Q: What does HSE06 ΔSCF on r²SCAN+rVV10 geometries give for a surface Al atom (bonded to 3 N, and to F of the adsorbate; 0.1 Å below the adsorbate-free surface's top heavy atom) beside intact adsorbed hexafluorobutadiene on bare AlN (10-10) substrate (surface coverage 1.08 nm⁻²) (remark: its lab check passed, but had no case like this; its calibration, in a metal, may not carry over; at best metastable, as a reacted form is lower)?
A: The BE(Al 2p3/2) relative to E_vac of the surface prior to adsorption (single-line experimental calibration) is 78.21 eV.

Task: estimate the RPBE ΔSCF on r²SCAN+rVV10 geometries result for a surface Al atom (bonded to 6 Al, and to F of the adsorbate; 0.4 Å above the adsorbate-free surface's top heavy atom; one of 2 alike) beside reacted F2 (split into 2 × F (on Al)) on pristine aluminum (111) substrate (surface coverage 0.91 nm⁻²) (remark: its lab check passed, but had no case like this; other products may be lower).
Answer: BE(Al 2p3/2) relative to the Fermi edge with single-line experimental calibration 72.93 eV and ΔBE(Al 2p3/2) vs. the substrate peak 0.29 eV